formula, symmetry, case, theory, remark, electron work function [eV], measured
rock-salt HfC, -, "(001) face, thickness t = 13.8 Å", WC, -, 3.98, HfC (Fm-3m): work function = 3.4 eV
Te-I, -, "(101̄1) face, thickness t = 8.4 Å", HSE, -, 5.31, "Te (hexagonal, P3121): work function = 4.95 eV"
TaZrS₄, P2/m, "nanosheet, thickness of 2 layers", DFT-LDA, -, 5.51, -
As₃P, R3̄m, "(101̄1) face, thickness t = 10.8 Å", GGA-PBEsol, -, 4.55, -
FePd, R3̄m, "(101̄0) face, thickness t = 6.3 Å", AM05, -, 4.57, -
SnSb₂Te₄, -, "In_Sn defect in a sheet, 1/4 substitution", GGA-PBEsol, -, 4.70, -
HfSTe, P3m1, "nanosheet, 1-layer slab", PBE+D3(BJ), doubtful, 4.59, -
GeSb2SeTe3, R3m, "sheet, 2 layers", vdW-DF-cx, doubtful, 5.90, -
MoNi, P4/mmm, "(101) surface, 10.7 Å film", vdW-DF-cx, -, 4.77, -
SrNi₂Ge₂, I4/mmm, "(101) face, thickness t = 7.7 Å", optB88-vdW, -, 4.38, -
HfNbCN, P-6m2, "(11-20) surface, 7.4 Å film", GGA-PBE, -, 3.08, -
CaPtGa, Pnma, "(010) face, thickness t = 4.4 Å", r²SCAN, -, 2.62, -
B20 AuBe, -, "(001) face, thickness t = 9.3 Å", DFT-LDA, -, 5.05, -
Sc₂SeTe₂, R3̄m, "nanosheet, thickness of 3 layers", PBE+D3(BJ), -, 5.11, -
ZrN, -, "(101̄0) slab, around 8 angstroms thick, outermost zirconium swapped out for tantalum", vdW-DF-C09, -, 3.43, -
δ-WN, P-6m2, "(11-20) surface, 14.3 Å film", GGA-PBE, -, 4.49, WN (phase not stated): work function = 5 eV
AlSb, -, "(110) slab, around 13 angstroms thick, outermost antimony swapped out for nitrogen", GGA-PBE, -, 4.70, -
hcp Tc, P63/mmc, "(10-10) surface, 7.1 Å film", GGA-PBE, -, 4.48, Tc (P63/mmc): work function = 4.88 eV (polycrystal)
Zr₃CN₂, P3̄m1, "(101̄0) face, thickness t = 5.6 Å", GGA-PBEsol, -, 3.57, -
LaNiBN, P4/nmm, "(100) face, thickness t = 3.8 Å", GGA-PBEsol, -, 2.26, -
Al₃Co, Pm3̄m, "(111) face, thickness t = 10.8 Å", GGA-PBE, -, 4.26, -
OsS₂, Pnnm, "(100) face, thickness t = 13.5 Å", DFT-LDA, -, 5.15, -
In₃P₂As, I4/mmm, "(100) face, thickness t = 5.9 Å", GGA-PBEsol, -, 4.67, -
Zr₃Ga₂, P4/mbm, "(100) face, thickness t = 10.9 Å", GGA-PBEsol, -, 3.75, -